| formula | symmetry | theory | remark | Pt3Al–Pt3Ga mixing energy (I4/mcm endmembers as reference) [meV atom⁻¹] |
|---|---|---|---|---|
| Al3GaPt12 | P-42m | BEEF-vdW | doubtful: it includes the strain energy of another functional's geometry | -0.156 |